Computed values

Compound, Space group, System, Theory, Remark, Result
bare Mo(110), -, "C atom (in C10H24MoN3; bonded to 3 H and N; one of 2 alike) of reacted Mo(NtBu)2(NMe2)2 (split into C10H24MoN3 (on Mo) and C2H6N (on Mo)), coverage 0.65 per nm²", r²SCAN on r²SCAN+rVV10 geometries, other products may be lower, "Bader charge of C (ground state) 0.34 e; Bader charge of C (with the core hole, counting its charge) -0.76 e; adsorbate's gain of Bader electrons with the core hole (which overstates the charge transfer) 0.62; range of the initial-state C 1s shifts over the like atoms (highest less lowest) 0.21 eV"
"dried non-crystalline SiO₂ with strained, surface-exposed Si and free OH at an areal density of 1.4 nm⁻²", -, "C atom (bonded to N and 2 C; C-N 1.38 Å, C-C 1.40 Å) of intact adsorbed benzotriazole, surface coverage 0.69 nm⁻²", r²SCAN on r²SCAN+rVV10 geometries, "one small patch, and a learned potential made the glass; the surface is metastable, as it has a lower form", "Bader charge of C (ground state) 0.26 e; Bader charge of C (with the core hole, counting its charge) -0.80 e; adsorbate's gain of Bader electrons with the core hole (which overstates the charge transfer) 0.11"
clean Ru(0001), -, "C atom (bonded to H and 2 C, and to Ru of the surface; C-C 1.44 Å, C-surface Ru 2.17 Å; one of 2 alike) of intact adsorbed PhSH, surface coverage 0.99 nm⁻²", r²SCAN on r²SCAN+rVV10 geometries, "at best metastable, as a reacted form is lower", "Bader charge of C (ground state) -0.06 e; Bader charge of C (with the core hole, counting its charge) -1.24 e; adsorbate's gain of Bader electrons with the core hole (which overstates the charge transfer) 0.87"
Si, Fd-3m, "C on Si's site at the coherent twin boundary on (111), charge 0", r²SCAN (VASP), -, Bader charge of C (on the site nearest the fault plane) -2.4 e; shortest C-Si distance (on the site nearest the fault plane) 2.013 Å; displacement of C off its site (on the site nearest the fault plane) 0.01 Å; Bader charge of C (far from the fault) -2.4 e; shortest C-Si distance (far from the fault) 2.012 Å; displacement of C off its site (far from the fault) 0.00 Å
bare α-Al2O3(0001), -, "C atom (in C5H7O2; bonded to H and 2 C) of reacted acetylacetone (enol) (split into C5H7O2 (on Al) and H (on O)), coverage 0.73 per nm²", r²SCAN on r²SCAN+rVV10 geometries, other products may be lower, "Bader charge of C (ground state) 0.12 e; Bader charge of C (with the core hole, counting its charge) -1.22 e; adsorbate's gain of Bader electrons with the core hole (which overstates the charge transfer) 0.12"
hydroxylated m-ZrO₂(1̄11) at a bridging OH coverage of 4.5 nm⁻², -, "C atom (in C3H7Cl2Si; bonded to 2 H, C and Si) of reacted Si(nPr)Cl3 (split into C3H7Cl2Si (on O and Zr) and Cl (on Zr)), surface coverage 0.75 nm⁻²", r²SCAN on r²SCAN+rVV10 geometries, other products may be lower, "Bader charge of C (ground state) -0.65 e; Bader charge of C (with the core hole, counting its charge) -1.34 e; adsorbate's gain of Bader electrons with the core hole (which overstates the charge transfer) 0.16"
clean monoclinic HfO₂(1̄11) slab, -, "C atom (in C9H17HfN2; bonded to H, 2 C and Hf; one of 5 alike) of the adsorbed product of the step HfCp(NMe2)3 → Hf(C5H5)(NMe2)2* + NMe2*, surface coverage 0.76 nm⁻²", r²SCAN on r²SCAN+rVV10 geometries, the product may have lower forms, "Bader charge of C (ground state) -0.22 e; Bader charge of C (with the core hole, counting its charge) -1.29 e; adsorbate's gain of Bader electrons with the core hole (which overstates the charge transfer) 0.20; range of the initial-state C 1s shifts over the like atoms (highest less lowest) 0.30 eV"